{"compound": "AlIn3P2Sb2", "space_group": "Cmm2", "method": "DD-r2SCANH", "computed widest gap near the Fermi level [eV]": 0.810, "computed gap between filled and empty levels [eV]": 0.810}
{"compound": "Ir3RhAl4", "space_group": "I4/mmm", "system": "(100) surface, 8.4 Å film", "method": "HSE12", "remark": "doubtful: it includes the strain energy of another functional's geometry", "surface energy [J/m2]": 2.27}
{"compound": "AlAs4Ga2In", "space_group": "Pm", "method": "HSE06@PBE", "computed widest gap near the Fermi level [eV]": 0.980, "computed gap between filled and empty levels [eV]": 0.980}
{"compound": "YCrPt6", "space_group": "P4/mmm", "system": "Au substituting for Pt (next to 8 Pt and 4 Y), 1 in 24", "method": "HSE06", "density of states within about 0.4 eV of the Fermi level [states/eV per atom]": 0.503, "spin polarisation near the Fermi level [%]": 27.40, "net spin moment of the cell [μB]": 9.327, "largest spin moment on one atom [μB]": 3.493}
{"compound": "Fe4Pd3Pt", "space_group": "Pmma", "system": "neutral Fe vacancy (site 2 of 2), 32-atom cell, from the pure elements", "method": "MACE-MPA-0 (machine-learned potential)", "defect formation energy [eV]": 1.13}
{"compound": "SSeW", "space_group": "Pmma", "system": "isolated sheet, 2 layers", "method": "rVV10", "ionization energy [eV]": 5.24}
{"compound": "SZn", "space_group": "P3m1", "system": "Ge substitutional on Zn (site 1 of 8), 1 in 24", "method": "MACE-MPA-0 (machine-learned potential)", "substitution energy [eV]": 2.26}
{"compound": "In8P3Sb5", "space_group": "P4mm", "system": "Si substitutional on P (site 1 of 3), 1 in 6", "method": "r2SCAN+SOC", "density of states within about 0.4 eV of the Fermi level [states/eV per atom]": 0.376}
{"compound": "B3V", "space_group": "C2/m", "system": "(001) facet, 5.5 Å film", "method": "HSE06", "remark": "doubtful: it includes the strain energy of another functional's geometry", "surface energy [J/m2]": 2.93}
{"compound": "TlTaF6", "space_group": "R-3", "system": "neutral Tl vacancy, 32-atom cell", "method": "GGA-PBEsol", "remark": "doubtful", "net spin moment of the cell [μB]": 0.237, "largest spin moment on one atom [μB]": 0.027}
{"compound": "Pb3Se2Sn2Te3", "space_group": "C2/m", "system": "(100) facet, 12.7 Å film", "method": "r²SCAN", "surface energy [J/m2]": 0.34}
{"compound": "B4MoNb4W3", "space_group": "Cm", "method": "r²SCAN", "volume [Å³/atom]": 12.9}
{"compound": "Ca2MnO4", "space_group": "Pbam", "system": "(010) surface, 4.6 Å film", "method": "r²SCAN", "largest spin moment on one atom [μB]": 2.700}
{"compound": "Al5IrNi2Rh2", "space_group": "P4/mmm", "system": "(110) facet, 8.3 Å film", "method": "GGA-PBEsol", "surface energy [J/m2]": 1.92}
{"compound": "CaLa2Ag5Au", "space_group": "Amm2", "method": "GGA-PBEsol", "longitudinal speed of sound in a polycrystal [km/s]": 3.078, "transverse speed of sound in a polycrystal [km/s]": 1.398, "elastic Debye temperature [K]": 164.8}
{"compound": "MoNNb", "space_group": "P4/nmm", "system": "neutral Nb vacancy, 24-atom cell, from the pure elements", "method": "r²SCAN", "defect formation energy [eV]": 3.35}
{"compound": "CuIn3La3Pt2", "space_group": "P-62m", "system": "(10-10) facet, 13.3 Å film", "method": "GGA-PBEsol", "density of states within about 0.2 eV of the Fermi level [states/eV per atom]": 0.747}
{"compound": "Y6BiSe5", "space_group": "C2/m", "method": "LDA", "density of states within about 0.4 eV of the Fermi level [states/eV per atom]": 0.456}
{"compound": "Ca8In2Pt", "space_group": "C2/m", "system": "(001) facet, 20.2 Å film", "method": "OFR2", "density of states within about 0.2 eV of the Fermi level [states/eV per atom]": 0.925}
{"compound": "Al4As4In3Sb3", "space_group": "Cm", "method": "r2SCAN0", "computed widest gap near the Fermi level [eV]": 1.181, "computed gap between filled and empty levels [eV]": 1.181}
{"compound": "Ag3GaMgZn", "space_group": "P21/m", "system": "neutral antisite Zn on the Ga sublattice, 36-atom cell", "method": "r2SCAN+D3(BJ)-ATM", "density of states within about 0.4 eV of the Fermi level [states/eV per atom]": 0.256}
{"compound": "Cd4MgZnS6", "space_group": "P1", "method": "r²SCAN", "mean electron mass [m_e]": 0.19}
{"compound": "VSe2H", "space_group": "R3m", "system": "sheet, 2 layers", "method": "HSE06+D3(BJ)", "computed band gap [eV]": 1.70}
{"compound": "C14 LuMg2", "space_group": "P63/mmc", "method": "HSE06", "remark": "doubtful: it includes the strain energy of another functional's geometry", "energy of formation [eV/atom]": -0.07}